When a neutral Os vacancy in AlOs (Pm-3m) is calculated with PBEsol on r2SCAN geometries (remark: not checked against measurements), the formation energy referenced to bulk Os is 1.39 eV. We ran HSE06 hybrid DFT on an O vacancy near the Al₂O₃/As-terminated In₀.₅Ga₀.₅As(001) interface (1.3 Å into the amorphous Al2O3 from interface 2, the lower As-terminated (001) face of In0.5Ga0.5As against Al2O3, at a site bonded to 3 Al, Fermi level at the VBM of In0.5Ga0.5As, against O2 molecules) (remark: one site in one model; includes a wider rearrangement of the stack; not converged with the cell's size; a lower structure may be missing; not checked against measurements) and found that its formation energy (q = +2) is 4.67 eV. When atomic H adsorbed on Al/Co-terminated CoAl(110) precovered with 13.2 Al per nm² (0.91 nm² cell) is calculated with rev-vdW-DF2 (remark: this method missed its lab check on clean surfaces; the surface itself rearranges), the energy of formation from H₂(g) is -0.42 eV and the change in adsorption energy relative to the clean surface (positive = weaker binding) is 0.32 eV. We ran r2SCAN meta-GGA on a Ga vacancy near the interface of an Al₂SiO₅ layer on a GaN(0001) substrate (4.1 Å into the GaN from interface 2, the N face, (000-1), of GaN against Al2SiO5, at a site bonded to 4 N, Fermi level at the VBM of GaN, against α-Ga) (remark: one site in one model; a nearby site is lower; a lower state of another sort isn't counted; not checked against measurements) and found that its formation energy (q = -3) is 11.71 eV. We ran HSE06 (relaxed in HSE06) on interstitial O in amorphous In-Ga-Zn oxide (In:Ga:Zn = 4:1:1) (at a site where it rests at charge 0 as a peroxide ion, with O bonded to Zn at 2.01 Å, In at 2.21 Å, In at 2.65 Å, and O bonded to In at 2.20 Å, In at 2.26 Å, Fermi level at the conduction band minimum, against ½O2) (remark: a learned potential made the glass; not checked against measurements, and a related check on crystals missed; one site in one model; includes a lasting rearrangement of the glass) and found that its defect formation energy, q = -1 is 0.29 eV. We ran HSE06 hybrid DFT on an O vacancy near the interface of Hf₀.₅Zr₀.₅O₂/SiO₂ on the (001) surface of Si (3.6 Å into the amorphous Hf0.5Zr0.5O2 from interface 2, the first interface of SiO2 with Hf0.5Zr0.5O2, at a site bonded to 1 Hf + 3 Zr, Fermi level at the VBM of Si, against O2 molecules) (remark: one site in one model; not checked against measurements) and found that its formation energy (q = 0) is 5.09 eV. When interstitial F in amorphous InGaZnO4 of low density (4.75 g/cm³) (at a site where it rests at charge -1 as a fluoride ion, with F bonded to In at 2.10 Å, In at 2.23 Å, Fermi level at the conduction band minimum, against ½F2) is calculated with r2SCAN meta-GGA (remark: a learned potential made the glass; not checked against measurements; one site in one model; includes a lasting rearrangement of the glass), the defect formation energy, q = -1 is -3.72 eV. We ran r2SCAN meta-GGA on a Si vacancy near the interface of SiO2 on relaxed Si0.5Ge0.5(001) (3.3 Å into the Si0.5Ge0.5 from interface 2, at a site bonded to 2 Ge + 2 Si, Fermi level at the VBM of Si0.5Ge0.5, against Si) (remark: one site in one model; not checked against measurements) and found that its formation energy (q = +1) is 3.52 eV. When CHOH* on cod-precovered Ru(0001) (1.3 cod/nm²) (1.59 nm² cell, cod: 1,5-cyclooctadiene) is calculated with optB88-vdW//rev-vdW-DF2 (remark: the same calculation in rev-vdW-DF2 missed its lab check on clean surfaces; an adsorbed state may be short-lived), the reaction energy to form it from the gases CH₄, H₂O and H₂ is 1.39 eV. We ran optB88-vdW//rev-vdW-DF2 on Ti(CH3NCH2)(N(CH3)2)Cl2 adsorbed on Si-terminated C49-TiSi2(021) (axes a < c < b) (remark: the same calculation in rev-vdW-DF2 missed its lab check) and found that its formation energy with Ti(s), CH₄(g), NH₃(g), HCl(g) and H₂(g) as reference species is -1.73 eV. We ran HISS on Ge on Si's site near the interface of pseudomorphic Si0.75Ge0.25 on Si(001) (2.0 Å into the Si from interface 1, at a site bonded to 4 Si, Fermi level at the VBM of Si0.75Ge0.25, against Ge and Si) (remark: one site in one model; not checked against measurements) and found that its formation energy (q = 0) is 0.01 eV. We ran HSE06 hybrid DFT on Ga on As's site near the interface of pseudomorphic In0.5Ga0.5As on InP(001) (1.0 Å into the In0.5Ga0.5As from interface 1, at a site bonded to 1 Ga + 3 In, Fermi level at the VBM of In0.5Ga0.5As, against α-Ga and grey As) (remark: one site in one model; not converged with the cell's size; a hybrid's energy for a metal is a doubtful reference; not checked against measurements) and found that its formation energy (q = +2) is 2.57 eV, its formation energy (q = +1) is 2.27 eV and its formation energy (q = 0) is 2.17 eV. When CH₃C(O)₂CHC(C)O on the (100) surface of rhodium is calculated with RPBE//rev-vdW-DF2 (remark: the same calculation in rev-vdW-DF2 missed its lab check), the reaction energy to form it from the gases CH₄, H₂O and H₂ is 8.44 eV. When Ir(CO)/IrSi(011) (b < a < c setting, Si-terminated) with 15.3 Si/nm² preadsorbed (periodic surface cell of 1.57 square nanometres) is calculated with rev-vdW-DF2 (remark: this method missed its lab check on clean surfaces; the surface itself rearranges; the layer rearranges into a lower form than its reference; an adsorbed state may be short-lived; the layer is metastable), the ΔE_form (ref. Ir(s), CH₄(g), H₂O(g), H₂(g)) is 0.36 eV and the change in adsorption energy relative to the clean surface (positive = weaker binding) is -1.11 eV. When adsorbed HCO on Mo(110) with preadsorbed C₆H₆ at 1.7 per nm² (periodic surface cell of 1.75 square nanometres) is calculated with RPBE//rev-vdW-DF2 (remark: the same calculation in rev-vdW-DF2 missed its lab check on clean surfaces), the reaction energy to form it from the gases CH₄, H₂O and H₂ is 1.02 eV. We ran HISS on H interstitial near the Si(111) interface with Si₃N₄ (4.1 Å into the Si from interface 2, bonded to 2 Si at charge +1 and to 1 Si at charge -1, EF at the Si VBM, vs. H₂ molecules) (remark: one site in one model; not checked against measurements) and found that its formation energy (q = +1) is 0.45 eV and its formation energy (q = 0) is 1.56 eV. We ran HISS on interstitial H near SiO₂ on polar Al₀.₂₅Ga₀.₇₅N faces (1.0 Å into the amorphous SiO2 from interface 1, the metal face, (0001), of Al0.25Ga0.75N against SiO2, bonded to 1 O at charge +1, bonded to 1 Ga at charge -1, Fermi level at the VBM of Al0.25Ga0.75N, against H2 molecules) (remark: one site in one model; the H stays a proton, with its electrons on the stack's own atoms; not checked against measurements) and found that its formation energy (q = 0) is 0.56 eV. We ran r2SCAN meta-GGA on H interstitial near the amorphous La₂O₃/amorphous HfO₂ interface (depth of 6.3 Å in amorphous La₂O₃ from interface 2, 1 O neighbor(s) in charge state +1, 4 La neighbor(s) in charge state -1, EF = E_VBM of a-La₂O₃, referenced to molecular H₂) (remark: one site in one model; the H stays a proton, with its electrons on the stack's own atoms; not checked against measurements) and found that its formation energy (q = 0) is 0.89 eV. When CCHCHCCCHCHC on the (100) surface of iridium is calculated with optB88-vdW//rev-vdW-DF2 (remark: the same calculation in rev-vdW-DF2 missed its lab check), the formation energy with CH₄(g) and H₂(g) as reference states is 7.37 eV. When MoBr adsorbed on Mo/Si-terminated tetragonal MoSi2(110) is calculated with rev-vdW-DF2 (remark: this method missed its lab check), the formation energy referenced to solid Mo and gas-phase HBr and H₂ is -0.35 eV. We ran HSE06 hybrid DFT on interstitial H near the interface of HfO2/SiO2 on Si0.75Ge0.25(001) strained to Si (1.4 Å into the amorphous SiO2 from interface 1, the upper (001) face of Si0.75Ge0.25 against SiO2, bonded to 2 Si at charge +1, bonded to 1 Si at charge -1, Fermi level at the VBM of Si0.75Ge0.25, against H2 molecules) (remark: one site in one model; its rebonding leaves an atom further out short of a bond; not checked against measurements) and found that its formation energy (q = 0) is 1.08 eV and its formation energy (q = -1) is 1.72 eV. We ran rev-vdW-DF2 on SiH₂Cl on the N(CH₃)₂-modified Mo₃Si(110) slab (silicon termination, initial N(CH₃)₂ surface density 3.7 per nm²) (periodic surface cell of 1.35 square nanometres) (remark: this method missed its lab check on clean surfaces; the layer rearranges into a higher form than its reference, and a lower one may exist; the search may have missed a lower arrangement of the layer) and found that its reaction energy to form it from the gases SiH₄, HCl and H₂ is -1.66 eV and its change in adsorption energy relative to the clean surface (positive = weaker binding) is 0.32 eV. We ran r2SCAN meta-GGA on interstitial hydrogen near the interface of a HfO₂ layer on In-terminated InAs(001) (1.3 Å into the InAs from interface 1, the upper cation-terminated (001) face of InAs against HfO2, bonded to 1 O at charge +1, bonded to 1 O at charge -1, Fermi level at the VBM of InAs, against H2 molecules) (remark: one site in one model; not checked against measurements) and found that its formation energy (q = 0) is 1.24 eV. When atomic H adsorbed on Al/Ni-terminated NiAl(110) precovered with 3.0 Me-amd per nm² (1.64 nm² cell, Me-amd: N,N'-dimethylacetamidinate) is calculated with rev-vdW-DF2 (remark: this method missed its lab check on clean surfaces), the energy of formation from H₂(g) is -0.42 eV. We ran HSE06 hybrid DFT on O interstitial defect in the vicinity of the monoclinic HfO₂(001)/a-SiO₂ interface (2.3 Å into the monoclinic HfO2 from interface 2, bonded to 3 Hf at charge 0, bonded to 3 Hf at charge -2, Fermi level at the VBM of monoclinic HfO2, against O2 molecules) (remark: one site in one model; the defect moves or rebonds away from this site; its depth differs with its charge; not checked against measurements) and found that its formation energy (q = -2) is 5.35 eV. When Ni(CO) adsorbed on Si-terminated NiSi2(111) precovered with 15.6 Ni per nm² (1.15 nm² cell) is calculated with r2SCAN+rVV10//rev-vdW-DF2 (remark: the same calculation in rev-vdW-DF2 missed its lab check on clean surfaces), the ΔE_form (ref. Ni(s), CH₄(g), H₂O(g), H₂(g)) is 1.70 eV and the change in adsorption energy relative to the clean surface (positive = weaker binding) is 0.57 eV. When Ga_Hf near the a-HfO₂/a-InGaZn₄O₇ interface (0.4 Å into the amorphous HfO2 from interface 2, at a site bonded to 7 O, Fermi level at the VBM of amorphous InGaZn4O7, against α-Ga and hcp Hf) is calculated with r2SCAN meta-GGA (remark: one site in one model; not checked against measurements), the formation energy (q = +1) is 6.66 eV, the formation energy (q = 0) is 7.51 eV and the formation energy (q = -1) is 7.88 eV. We ran HISS on a Si vacancy near the interface of SiO2 on Si(111) (3.8 Å into the Si from interface 2, at a site bonded to 4 Si, Fermi level at the VBM of Si, against Si) (remark: one site in one model; not checked against measurements) and found that its formation energy (q = -2) is 7.10 eV. When SiH₃SiH₂ on Me-amd-precovered Ni/Si-terminated NiSi(111) (1.9 Me-amd/nm²) (1.54 nm² cell, Me-amd: N,N'-dimethylacetamidinate) is calculated with r2SCAN+rVV10//rev-vdW-DF2 (remark: the same calculation in rev-vdW-DF2 missed its lab check on clean surfaces; the layer rearranges into a higher form than its reference, and a lower one may exist; the search may have missed a lower arrangement of the layer), the formation energy with SiH₄(g) and H₂(g) as reference states is -0.86 eV. We ran r2SCAN meta-GGA on interstitial O in amorphous In-Ga-Zn oxide (In:Ga:Zn = 1:2:1) (at a site where it rests at charge 0 as a peroxide ion, with O bonded to Ga at 1.87 Å, Zn at 2.22 Å, and O bonded to Zn at 1.96 Å, In at 2.15 Å, Fermi level at the conduction band minimum, against ½O2) (remark: a learned potential made the glass; not checked against measurements, and a related check on crystals missed; a single hole may be bound too weakly; one site in one model; includes a lasting rearrangement of the glass) and found that its defect formation energy, q = -1 is 0.32 eV. We ran optB88-vdW//rev-vdW-DF2 on Hf(CH3)(NH3)Cp2 adsorbed on Hf/N-terminated HfN(100) (remark: the same calculation in rev-vdW-DF2 missed its lab check) and found that its ΔE_form (ref. Hf(s), CH₄(g), NH₃(g), H₂(g)) is 9.03 eV. When Al(dmap) adsorbed on Al-terminated Ni2Al3(10-11) (dmap: 1-dimethylamino-2-propoxide) is calculated with RPBE//rev-vdW-DF2 (remark: the same calculation in rev-vdW-DF2 missed its lab check), the formation energy with Al(s), CH₄(g), H₂O(g), NH₃(g) and H₂(g) as reference species is 4.37 eV.